DFT results

According to DFT-HSE06, ZrNi2Si2 [I4/mmm] (-0.75% biaxial strain in the (110) plane) (remark: without LO-TO splitting) has an ω_max(Γ) of 496 1/cm.
According to rVV10, W4S6TeSe [Cm] has a hole effective mass m_h* harmonically averaged over directions of 0.818 m_0, a VRH shear modulus G of 33.13 GPa, a Hill Young's modulus E_H of 82.25 GPa, a maximum zone-centre phonon frequency ω_max of the modelled cell of 396.5 1/cm, a ΔE_mix vs. Pm W2S3Se and Pm W2S3Te of 0.875 meV/atom and a ν_H of 0.241.
According to MACE-MPA-0 (machine-learned potential), FeRhCoSi [F-43m] (-2% axial strain in the [001] direction) has a strain energy E_s of 1.478 meV/atom and a σ (uniaxial, tension positive) of -2.041 GPa.
According to DFT-PBEsol, ZnAlAsS [R3m] (+3% biaxial strain in the (10-10) plane) has a minimum optical phonon frequency ω_min at the Γ point (imaginary modes negative) of 71.82 1/cm.
According to rigid-ion Morse (force field), SnSiO4 [I-4] (remark: doubtful) has an atomic volume of 22.5 Å^3/atom.
At the DFT-PBEsol level, Mg3ZnO4 [Pm-3m] shows a minimum optical phonon frequency ω_min at the Γ point (imaginary modes negative) of 182.2 1/cm, an isotropic average of the lattice thermal conductivity tensor at room temperature of 22.54 W m⁻¹ K⁻¹ and a κ_l,avg (300 K, no isotope scattering) of 23.46 W m⁻¹ K⁻¹.
At the DFT-HSE06 level, Tl3VSe4 [I-43m] ((111)-plane biaxial strain: +1.5%) shows a calculated lowest direct band-gap energy E_dir of 2.352 eV.
According to DFT (LDA), CuPN2 [I-42d] (-1.2% axial strain in the [001] direction) has an atomic volume of 9.2 Å^3/atom.
At the DFT-PBEsol level, W2RuCu [Cmmm] shows an incompressibility of 291 GPa.
At the WC level, CuSiAsS [R3m] (remark: doubtful: the gap is so narrow that the bands may be crossed or inverted) shows a calculated lowest direct band-gap energy E_dir of 0.240 eV.
At the DFT (LDA) level, ZrNbAl [P63/mmc] shows an electronic density of states near the Fermi level (within about 0.2 eV) of 0.466 states/eV per atom.
According to BLYP, NaIn2I3 [Immm] has a formation enthalpy of -0.92 eV/atom.
According to DFT-HSE06, KNaPH [P3m1] has a minimum optical phonon frequency ω_min at the Γ point (imaginary modes negative) of 75.66 1/cm.
According to WC, CaZnSi3 [I4mm] has a calculated E_gap of 0.00 eV.
According to DFT-HSE06, LiBa2AgBi2 [P-6m2] has a calculated lowest direct band-gap energy E_dir of 0.359 eV.
According to DFT-PBEsol, In3AlP4 [I-42m] has an atomic volume of 24.0 Å^3/atom.
According to r²SCAN+rVV10, Zr3S2Se4 [P-3m1] (remark: without LO-TO splitting) has an ω_max(Γ) of 327 1/cm.
At the PET-OMat-S (machine-learned potential) level, AsNO [I212121] shows an atomic volume of 15.6 Å^3/atom.
According to DFT-PBEsol, MgZn3O4 [Cmmm] (-1.6% axial strain in the [100] direction) (remark: without LO-TO splitting) has an ω_max(Γ) of 525 1/cm.
At the DFT-r2SCAN level, Al5P3BiSb [R3m] (remark: without LO-TO splitting) shows an ω_max(Γ) of 443 1/cm.
According to DFT-HSE06, CaMg2Sb2O8 [P-3] has a formation enthalpy of -2.00 eV/atom.
At the AM05 level, Ti4Fe [I4/m] (pressure: 6 GPa) shows an electronic density of states near the Fermi level (within about 0.2 eV) of 1.243 states/eV per atom.
According to SevenNet-l3i5 (machine-learned potential), Ru2CuAl3 [P4/mmm] has a formation enthalpy of -0.62 eV/atom.
At the r²SCAN0 level, SrZrP2O8 [C2/m] (using the BaZrP2O8 cell parameters) shows a calculated E_gap of 7.03 eV.